DFT results

r2SCAN predicts that Rh migration by the vacancy mechanism in TiAlN2 in I41/amd (an ordered alloy, on N's site, paired with a vacancy of N) (remark: this method missed its lab check) has an extrinsic diffusion activation energy (fixed vacancy concentration) of 2.74 eV.
HSE06-D3//r²SCAN+rVV10 predicts that Hf(NEtMe)4 adsorbed on hydroxylated bixbyite In2O3(111), with 3.4 bridging OH per nm² (coverage 0.56 per nm², reacted: HfC12H33N4 (with H from the surface, on O)) (remark: not checked against measurements; other products may be lower) has a reactive adsorption energy from the gas (negative if exothermic) of -2.30 eV.